crystal & space group & case & method & remark & result \\
\hline
Ba$_{4}$SbBiO(100) slab & I4mm, No. 107 & 13.0 Å film & MS1 & - & work function 2.56 eV \\
Co$_{2}$AuCuSn$_{4}$(10$\bar{1}$0) slab & P$\bar{3}$m1, No. 164 & 7.0 Å film & GGA-PBEsol & - & surface energy 1.15 J/m² \\
TiMo$_{3}$Se$_{8}$ & P$\bar{6}$m2, No. 187 & I$_{Se}$ center (site 2 of 4), 1 in 24 & rVV10 & - & substitution energy 1.05 eV \\
Mg$_{3}$ZnAl$_{3}$ & P6$_{3}$/m, No. 176 & Sn$_{Al}$ center, 1 in 12 & HSE & doubtful: it includes the strain energy of another functional's geometry & substitution energy 0.29 eV \\